Computed values

[HSE06 hybrid DFT] shcherbinaite (divanadium pentoxide), substitutional silicon impurity at the vanadium site (remark: further charges may be stable): transition level above valence band (+2/+1) = 1.39 eV, transition level below conduction band (+2/+1) = 1.99 eV, transition level above valence band (+1/0) = 1.80 eV, transition level below conduction band (+1/0) = 1.57 eV, transition level above valence band (0/-1) = 2.16 eV, transition level below conduction band (0/-1) = 1.21 eV
[r2SCAN with HSE06 band edges] ZnBe3Te4 (space group P-43m), interstitial Te (remark: further charges may be stable): transition level above valence band (+2/0) = 0.36 eV, transition level below conduction band (+2/0) = 2.35 eV, transition level above valence band (0/-2) = 2.32 eV, transition level below conduction band (0/-2) = 0.39 eV
[HSE06 hybrid DFT] YP5 (space group P21/m), Se on P's site, site 4f at 0.29 0.53 0.4 (remark: further charges may be stable): transition level above valence band (+1/0) = 0.67 eV, transition level below conduction band (+1/0) = 0.04 eV
[DD-RSH-CAM] M-LiTa3O8, substitutional tungsten impurity at the tantalum site, 8f lattice site located at 0.24, 0.09, 0.75: transition level above valence band (-2/-3) = 5.81 eV, transition level below conduction band (-2/-3) = 0.27 eV
[DD-RSH-CAM] CdBeS2 (space group I-42d, no. 122), vacant sulfur site: transition level above valence band (+2/0) = 1.90 eV, transition level below conduction band (+2/0) = 2.16 eV
[HSE06 hybrid DFT] Li7NbO6 (space group R3, no. 146), vacant lithium site, 9b site (0.02, 0.73, 0.56) (remark: further charges may be stable; The perfect crystal gains by a distortion that a defect or a carrier set off in another calculation, so it is probably unstable at 0 K, and these numbers are for the undistorted form): transition level above valence band (0/-1) = 0.82 eV, transition level below conduction band (0/-1) = 4.54 eV
[r2SCAN with HSE06 band edges] M'-LuTaO4 (space group P2/c), Zr on Lu's site: transition level above valence band (+1/0) = 4.81 eV, transition level below conduction band (+1/0) = 0.95 eV
[PBE0] cubic yttrium sesquioxide, pair made of a vacant yttrium site and a substitutional hafnium impurity at the yttrium site (remark: the host may rearrange around Hf_Y–v_Y(+1)): transition level above valence band (+1/-2) = 1.94 eV
[r2SCAN meta-GGA] magnesium monoxide, pair made of a vacant magnesium site and a substitutional boron impurity at the magnesium site: transition level above valence band (+2/+1) = -0.37 eV, transition level above valence band (+1/0) = -0.06 eV, transition level above valence band (0/-1) = 0.26 eV
[HSE06 hybrid DFT] AgMg2AlSe4 (space group I-42m, no. 121), substitutional lithium impurity at the magnesium site (remark: further charges may be stable): transition level above valence band (0/-1) = 0.43 eV, transition level below conduction band (0/-1) = 2.47 eV
[DD-RSH-CAM] Sr3TeS2 (space group Immm), F on Te's site: transition level above valence band (+1/0) = 2.73 eV, transition level below conduction band (+1/0) = 0.54 eV
[HSE06 hybrid DFT] K3OI (space group Pm-3m), interstitial O (remark: further charges may be stable): transition level above valence band (0/-1) = 2.04 eV, transition level below conduction band (0/-1) = 0.33 eV, transition level above valence band (-1/-2) = 2.25 eV, transition level below conduction band (-1/-2) = 0.13 eV
[HSE06 hybrid DFT] parawollastonite (monocalcium silicate) (space group P2_1/c, no. 14), interstitial silicon: transition level above valence band (+4/+2) = 2.60 eV, transition level below conduction band (+4/+2) = 4.11 eV, transition level above valence band (+2/0) = 4.74 eV, transition level below conduction band (+2/0) = 1.97 eV, transition level above valence band (0/-1) = 5.10 eV, transition level below conduction band (0/-1) = 1.61 eV
[HSE06 hybrid DFT] MgCd2Te3 (space group Cc, no. 9), substitutional aluminum impurity at the magnesium site: transition level above valence band (+1/0) = 2.12 eV, transition level below conduction band (+1/0) = 0.02 eV
[r2SCAN with HSE06 band edges] beta-TaON (space group P21/c), C on O's site (remark: further charges may be stable): transition level above valence band (+4/+2) = 1.20 eV, transition level below conduction band (+4/+2) = 1.92 eV, transition level above valence band (+2/-2) = 2.05 eV, transition level below conduction band (+2/-2) = 1.07 eV
[r2SCAN+rVV10 with HSE06 band edges] zinc blende magnesium telluride, interstitial magnesium (remark: further charges may be stable): transition level above valence band (+2/+1) = 2.47 eV, transition level below conduction band (+2/+1) = 0.86 eV, transition level above valence band (+1/0) = 2.77 eV, transition level below conduction band (+1/0) = 0.56 eV